Calculated properties

B(i) in ordered Sn0.5Ge0.25Si0.25 (I-42d, #122) was studied in r2SCAN (remark: may include the filling of a band), where its E_bind (single B interstitial) equals -3.38 eV.
B(i) in ordered Hg0.5Cd0.5Te (P-4m2, #115) was studied in r2SCAN+rVV10 (remark: may include the filling of a band), where its E_bind (single B interstitial) equals -2.98 eV.
B(i) in Sn3CoFe2 (Cmmm, #65) was studied in r2SCAN, where its E_bind (single B interstitial) equals -2.01 eV, its volume change on inserting one B atom equals -3.1 Å3 and its total magnetic moment of the cell with one extra B atom relative to the pristine cell equals -1.6 μB.
B(i) in HfYN2 (R-3m, #166) was studied in r2SCAN (remark: with one N atom pushed out of its site), where its E_bind (single B interstitial) equals -3.51 eV and its volume change on inserting one B atom equals 15.2 Å3.
B(i) in Sc5SiS4 (I4/m, #87) was studied in r2SCAN, where its E_bind (single B interstitial) equals -2.90 eV, its volume change on inserting one B atom equals 10.4 Å3 and its total magnetic moment of the cell with one extra B atom relative to the pristine cell equals 0.00 μB.
Interstitial B in Ti5VC4 (C2/m) was studied in r2SCAN, where its E_bind (single B interstitial) equals 1.21 eV, its volume change on inserting one B atom equals 5.4 Å3 and its total magnetic moment of the cell with one extra B atom relative to the pristine cell equals 0.00 μB.
B(i) in Pd6NbZr (P4/mmm, #123) was studied in r2SCAN, where its E_bind (single B interstitial) equals -0.97 eV, its volume change on inserting one B atom equals 9.8 Å3 and its total magnetic moment of the cell with one extra B atom relative to the pristine cell equals -4.47 μB.
Within r2SCAN, B(i) in NbScP (Pnma, #62) is found to have an E_bind (single B interstitial) of -0.98 eV, a volume change on inserting one B atom of 8.8 Å3 and a total magnetic moment of the cell with one extra B atom relative to the pristine cell of 0.00 μB.